First-principles data

Crystal & Symmetry & System & Theory & Remark & Result \\
\hline
rock-salt InSe & Fm-3m & (001) surface, 8.7 Å film & hybrid DFT (HSE06) & - & density of states N(E) averaged over approximately E_F ± 0.2 eV 0.347 states/eV per atom \\
(10-10)-oriented hexagonal La3Au2Ag3 surface & P-62m & 19.3 Å thick film & hybrid DFT (HSE06) & doubtful & density of states N(E) averaged over approximately E_F ± 0.2 eV 0.583 states/eV per atom \\
hexagonal ScRuSi & P-62m & - & HISS+SOC & - & density of states N(E) averaged over approximately E_F ± 0.2 eV 0.114 states/eV per atom \\
(001)-oriented orthorhombic ScHfZr2 surface & Pnma & 12.8 Å thick film & DFT-PBEsol & - & density of states N(E) averaged over approximately E_F ± 0.2 eV 1.103 states/eV per atom \\
La3RhAl3Ge2 & P-62m & - & mBEEF & - & density of states N(E) averaged over approximately E_F ± 0.2 eV 0.336 states/eV per atom \\
trigonal Au3Ag2In4 & P3m1 & - & hybrid DFT (HSE06) & doubtful & density of states N(E) averaged over approximately E_F ± 0.2 eV 0.302 states/eV per atom \\
(100)-oriented tetragonal CePd2Si2 surface & I4/mmm & 4.1 Å thick film & DFT-PBEsol & - & density of states N(E) averaged over approximately E_F ± 0.2 eV 2.197 states/eV per atom; spin polarization P close to the Fermi level 60.01 % \\
(110)-oriented tetragonal ordered ZrIn0.5Al0.5 surface & P4/mmm & 8.6 Å thick film & r²SCAN+rVV10 & - & density of states N(E) averaged over approximately E_F ± 0.2 eV 0.808 states/eV per atom \\
NbRh4Al5 & P4/mmm & (110) surface, 6.3 Å film & hybrid DFT (HSE06) & - & density of states N(E) averaged over approximately E_F ± 0.2 eV 0.431 states/eV per atom \\
(100)-oriented tetragonal SnTe3 surface & P4/nmm & 11.0 Å thick film & rev-vdW-DF2 & doubtful & density of states N(E) averaged over approximately E_F ± 0.2 eV 0.337 states/eV per atom \\
trigonal Ni2Zn2Ge & P-3m1 & - & rev-vdW-DF2 & - & density of states N(E) averaged over approximately E_F ± 0.2 eV 0.437 states/eV per atom \\
Y3Fe4Ga4 & I-43m & (001) surface, 7.3 Å film & DFT-PBEsol & - & density of states N(E) averaged over approximately E_F ± 0.2 eV 1.004 states/eV per atom; spin polarization P close to the Fermi level -12.84 %; largest local magnetic moment (spin contribution) 1.829 μ_B \\
(0001)-oriented rhombohedral Zr3NO surface & R-3 & 20.8 Å thick film & WC & - & density of states N(E) averaged over approximately E_F ± 0.2 eV 0.557 states/eV per atom \\
(001)-oriented tetragonal Ta2Mo3 surface & P4/mmm & 8.0 Å thick film & HSE12s & - & density of states N(E) averaged over approximately E_F ± 0.2 eV 1.440 states/eV per atom \\
ThIrBi & - & (110) film, about 7 Å thick, with Sc for the outermost Th & mBEEF & - & density of states N(E) averaged over approximately E_F ± 0.2 eV 0.915 states/eV per atom \\
La3Al4Ge2 & C2/m & (010) surface, 4.3 Å film & hybrid DFT (HSE06) & - & density of states N(E) averaged over approximately E_F ± 0.2 eV 0.436 states/eV per atom \\
MgSc2Pd4Sn & R-3m & (11-20) surface, 6.8 Å film & vdW-DF2 & - & density of states N(E) averaged over approximately E_F ± 0.2 eV 0.570 states/eV per atom \\
(101)-oriented tetragonal Ti4Fe5Ga surface & P4/mmm & 11.4 Å thick film & DFT (r2SCAN) & doubtful & density of states N(E) averaged over approximately E_F ± 0.2 eV 0.467 states/eV per atom; spin polarization P close to the Fermi level -0.70 %; largest local magnetic moment (spin contribution) 3.035 μ_B \\
(100)-oriented orthorhombic dititanium carbide surface & Pnma & 14.9 Å thick film & BEEF-vdW & - & density of states N(E) averaged over approximately E_F ± 0.2 eV 0.835 states/eV per atom \\
Ag4SnSb & P4/mmm & (110) surface, 10.5 Å film & vdW-DF-cx & - & density of states N(E) averaged over approximately E_F ± 0.2 eV 0.301 states/eV per atom \\
LaSb & - & (110) film, about 15 Å thick, with Lu for the outermost La & DFT (LDA) & - & density of states N(E) averaged over approximately E_F ± 0.2 eV 0.584 states/eV per atom \\
Nb2Ru & - & (001)-oriented film, slab thickness of about 10 Å & HISS & - & density of states N(E) averaged over approximately E_F ± 0.2 eV 1.206 states/eV per atom \\
(0001)-oriented trigonal EuCd2Sb2 surface & P-3m1 & 14.9 Å thick film & PBEsol+SOC & doubtful & density of states N(E) averaged over approximately E_F ± 0.2 eV 0.844 states/eV per atom \\
PtPd3Au2 & P4/mmm & (101) surface, 13.6 Å film & DFT (r2SCAN) & - & density of states N(E) averaged over approximately E_F ± 0.2 eV 1.198 states/eV per atom \\
(001)-oriented tetragonal Ti2Sn surface & I4/mmm & 13.5 Å thick film & hybrid DFT (HSE06) & - & density of states N(E) averaged over approximately E_F ± 0.2 eV 0.734 states/eV per atom \\
orthorhombic Cu4In & Imma & - & DFT (r2SCAN) & - & density of states N(E) averaged over approximately E_F ± 0.2 eV 0.292 states/eV per atom \\
tetragonal Ba5O4 & I4/m & - & r²SCAN+D3(BJ) & - & density of states N(E) averaged over approximately E_F ± 0.2 eV 0.322 states/eV per atom \\
(0001)-oriented hexagonal Ca3Mg4 surface & P6_3/m & 5.4 Å thick film & DFT-PBEsol & doubtful & density of states N(E) averaged over approximately E_F ± 0.2 eV 1.317 states/eV per atom \\
Ta2NbRu2Cu & - & (110)-oriented film, approximately 8 Å thick, with Ni on the outermost Ru sites & hybrid DFT (HSE06) & - & density of states N(E) averaged over approximately E_F ± 0.2 eV 0.518 states/eV per atom \\
tetragonal AuCuIn & I4mm & - & DFT-PBEsol & - & density of states N(E) averaged over approximately E_F ± 0.2 eV 0.290 states/eV per atom; Fermi-surface average of v_F 11.14 10⁵ m/s \\
(0001)-oriented trigonal Ta2MoCo9 surface & P-3m1 & 6.2 Å thick film & hybrid DFT (HSE06) & - & density of states N(E) averaged over approximately E_F ± 0.2 eV 0.352 states/eV per atom; spin polarization P close to the Fermi level 26.34 %; largest local magnetic moment (spin contribution) 1.859 μ_B \\
trigonal GeSeTe & P3m1 & atomically thin sheet, 2L & rev-vdW-DF2 & - & density of states N(E) averaged over approximately E_F ± 0.2 eV 0.749 states/eV per atom \\